DFT results

Crystal; Symmetry; Case; Method; Result
SrHfSe3; I4/mcm; -; MS0; hole mass (harmonic mean over directions) 0.254 m_e
orthorhombic ZrTa4Mo; Amm2; biaxial ε∥ = -1.5%, (010) plane; PBEsol; "density of states within about 0.2 eV of the Fermi level 1.328 states/eV per atom; energy relative to the unstrained cell 5.880 meV/atom; mean in-plane stress, positive in tension -3.555 GPa"